Calculated properties

When the reaction HfCl4 → HfCl3* + Cl* on bare NiAl(110) (0.92 nm² cell) is calculated with r2SCAN+rVV10, the Hf–Cl separation at the saddle point for the bond that breaks is 3.21 Å, the lower bound on ν$_{imag}$ of the transition state is 52 cm-1 and the zero-point vibrational energy (ZPVE) correction to the transition-state energy vs separated reactants is 0.00 eV.

We ran r2SCAN+rVV10 on the etch step (*O)2HfF2 + HCl(g) → (*O)HfClF2···*OH (HCl adding across the Hf-O back bond; once the site has reacted with 1 HF; Hf in place of the reacting Si atom; the site also has a dative bond to *OH) on (101)-oriented α-cristobalite SiO$_2$ with 4.9 single surface silanol groups per square nanometer (1.63 nm² slab model) and found that its Hf-Cl distance at the transition state (a bond that the reaction forms) is 2.74 Å, its O-H distance at the transition state (a bond that the reaction forms) is 1.38 Å, its chlorine–hydrogen separation in the transition state for the bond that breaks is 1.44 Å and its transition-state imaginary frequency ν‡ (lower limit) is 368 cm-1.